DFT results

r²SCAN gives MgAl2SiO6 in P21/c a cell volume per atom of 9.7 Å^3/atom.

r2SCAN+rVV10 gives InZn₂AgSe₄ in #156 a modulus of rigidity of 19 GPa and an elastic modulus (E) of 52 GPa.

HSEsol predicts that Cu₄Bi₂Te₃Se₂ in #166 has a theoretical E_g of 0.00 eV.

r2SCAN+rVV10 gives IrSnS₄ in #2 a ΔH_f of -0.44 eV per atom.

r²SCAN predicts that LiBe₄H₂₁B₄ in #129 has a net magnetic moment μ of 0.00 Bohr magnetons per atom.

r²SCAN gives HfN in #166 (along: 0 0 1) an ideal tensile strength in the [001] direction of 70.6 GPa and a critical strain at the ideal tensile strength of 28 %.

r2SCAN+rVV10 gives Cu2MoO6 in Pbcn a maximum on-site magnetic moment of 0.83 μ_B, a J_s of 0.00 T and an energy gain of the FM state over the most stable alternative spin configuration of -21 meV per magnetic atom.

r²SCAN gives BaScCo3 in P3m1 a ΔH_f of -0.09 eV per atom.

r²SCAN predicts that Pd₅NiSe in #123 has a theoretical density of 10.21 g cm⁻³, an energy above the convex hull of competing phases of 39 meV per atom, a cohesive energy per atom of 4.05 eV per atom and a N(E_F) of 0.47 per eV per atom.

r²SCAN predicts that RuAl2Si in R-3m has a theoretical density of 4.60 g cm⁻³, an energy above the convex hull of competing phases of 255 meV per atom, a cohesive energy per atom of 4.86 eV per atom and a N(E_F) of 0.41 per eV per atom.

r²SCAN gives Ga₈Fe₄Sc in #139 a modulus of rigidity of 60 GPa and an elastic modulus (E) of 151 GPa.

HSE gives NH4Mo2F13 in C2 a theoretical E_g of 5.01 eV.

r²SCAN gives PtLi₂H₆ in #225 a theoretical E_g of 3.33 eV.

rev-vdW-DF2 gives ZrNbFe4Sn2 in P4/mmm a net magnetic moment μ of 0.00 Bohr magnetons per atom.

r²SCAN predicts that ZrMnGeN₃ in #6 has a theoretical density of 6.04 g cm⁻³, an energy above the convex hull of competing phases of 85 meV per atom, a cohesive energy per atom of 5.39 eV per atom and a N(E_F) of 0.10 per eV per atom.

the RPA on formation and cohesion (on r2SCAN's orbitals) predicts that InCu₄Y in #65 has a RPA cohesive energy of 3.52 eV per atom.